[LDA] Hf2ZrTiSi8 (Pm), As substituting for Si (site 6 of 8), 1 in 16: lattice constant a = 7.214 Å, lattice constant b = 3.607 Å, lattice constant c = 7.319 Å, mean distance from the doped site to its 8 nearest neighbours = 2.680 Å, change in volume per atom = 0.600 %
[PBE+D3(BJ)] Ta₂PdS₃Se₃ (Cm), ultrathin sheet, 1 layer: formation energy = -0.71 eV/atom
[PET-OMat-S (machine-learned potential)] Si₃CGe₂ (Cm), neutral Ge self-interstitial (Geᵢ), 36-atom cell, from the pure elements: formation energy = 2.58 eV
[LDA] villiaumite (NaF): lattice constant a = 4.497 Å, density = 3.067 g/cm³, mean distance to the nearest neighbour = 2.248 Å, shortest distance between two atoms = 2.248 Å [measured: a = 4.634 Å (villiaumite, rock salt, 298 K, X-ray diffraction), density 2.79 g/cm³ (cubic, single crystal, 298 K)]